DFT results

When MgZnAsF in No. 156 is calculated with PBEsol, the V/N is 20.3 Å^3/atom.

We ran PBEsol on Cd3MnAs2I2 in No. 156 (+2% uniaxial strain parallel to [1-100]) (remark: doubtful) and found that its DOS within ~0.2 eV of EF is 0.121 states/eV per atom and its spin polarisation of the electronic states near the Fermi level is -45.27 %.

When zinc blende MgTe (under 3 GPa pressure) is calculated with r2SCAN+SOC, the H − HWZ is 0.380 meV/atom.

When GaAl4P5 in No. 160 is calculated with HSE06, the calculated min. direct gap is 3.082 eV.

We ran PBE on InAl3O6 in No. 146 (-1.5% isotropic strain within the (10-10) plane) and found that its V/N is 9.5 Å^3/atom.

We ran PET-OMat-S (machine-learned potential) on FePd9 in P-6m2 (remark: without LO-TO splitting) and found that its highest Γ-point phonon frequency is 262 1/cm.

We ran BLYP+D3 on Ga6P3As2Sb in Cm (+2% biaxial strain in the (010) plane, other dimensions held) and found that its energy relative to the unstrained structure is 8.781 meV/atom and its avg. in-plane stress (+ = tension) is 2.822 GPa.

When Ta2O5 (phase not stated) is measured, the formation enthalpy is -486 kcal/mol, or -3.011 eV/atom (298 K). When Ta2O5 in No. 59 is calculated with LAK (remark: doubtful: it includes the strain energy of another functional's geometry), the heat of formation is -3.21 eV atom⁻¹.

We ran PBE+U on TlCoHfF7 in No. 63 and found that its magnetization M is 0.30 Bohr magnetons per atom.

We ran Stillinger-Weber (force field) on Cd2Hg2ZnTe5 in No. 160 (+1.5% isotropic strain within the (0001) plane) and found that its V/N is 33.2 Å^3/atom.

We ran r²SCAN on TaNBr in No. 164 and found that its DOS within ~0.4 eV of EF is 0.513 states/eV per atom.

When Nb2CO in No. 187 (under 15 GPa pressure) is calculated with AM05, the DOS within ~0.2 eV of EF is 0.128 states/eV per atom.

We ran PBE on YPtBi in No. 216 (remark: without LO-TO splitting) and found that its highest Γ-point phonon frequency is 155 1/cm.

We ran PBE on HfSnO4 in No. 115 (under 3 GPa pressure) and found that its V/N is 11.4 Å^3/atom.

When Sr2AlMnO5F in Pmmm is calculated with r²SCAN (remark: not the ground state), the magnetization M is 0.31 Bohr magnetons per atom.

When SnGeSi14 in P-42m is calculated with PET-MAD-S 1.6 (machine-learned potential) (remark: without LO-TO splitting), the highest Γ-point phonon frequency is 491 1/cm.

As measured, PbS (Fm-3m) has a smallest direct gap of 0.41 eV (rocksalt, 300 K, direct). We ran GW (G0W0 from PBEsol) on galena (PbS) in Fm-3m and found that its calculated min. direct gap is 0.752 eV.

When cubic perovskite CsHgF3 is calculated with HSE06@PBE, the calculated E_gap is 2.58 eV.

When Zr2FeSe2S2 in No. 8 (-1% isotropic strain within the (001) plane) is calculated with PBE, the V/N is 21.2 Å^3/atom.

When ZrSiTe in No. 129 is calculated with PET-OMat-S+D3(BJ) (machine-learned potential), the lowest optical phonon frequency at Γ (imaginary shown as negative) is 102.9 1/cm.

When Co2Cu in No. 123 is calculated with revPBE (remark: doubtful: it includes the strain energy of another functional's geometry), the heat of formation is 0.76 eV atom⁻¹.

When Hf3NbN4 in No. 221 is calculated with TPSS, the DOS within ~0.2 eV of EF is 0.398 states/eV per atom.

We ran PBE on LaNiAl3 in No. 107 and found that its lowest optical phonon frequency at Γ (imaginary shown as negative) is 98.26 1/cm.

We ran SevenNet-l3i5 (machine-learned potential) on In3AlGaN2Sb3 in No. 8 (remark: doubtful: it relaxed to a cell whose proportions differ from the given one's by over 8%) and found that its V/N is 24.7 Å^3/atom.